Calculations on an O atom (bonded to 1 Ga and 2 Zn; 3.21 Å from the defect) at an O vacancy holding two H (charge +2; as one H on metal and a hydroxyl; the missing O was bonded to 1 In, 1 Ga and 1 Zn; nearest metals Ga at 1.8 Å, In at 2.4 Å, Zn at 2.5 Å, Zn at 3.0 Å and Ga at 3.6 Å) in amorphous InGaZnO4 with r2SCAN meta-GGA (remark: not checked against measurements; a learned potential made the glass; without the cell's charged background, about 0.2 eV higher per unit of positive charge; with the core hole its sign may differ) yield an initial-state O 1s binding-energy shift (relative to its element's mean in the defect-free film) of -0.17 eV and an initial-state O 1s binding-energy shift (relative to the same atom without the defect) of 0.28 eV.